| compound | functional | density of states within about 0.2 eV of the Fermi energy [states/eV per atom] | average Fermi velocity [10⁵ m/s] |
|---|---|---|---|
| rock-salt vanadium(IV) carbide | PBEsol | 0.551 | 4.760 |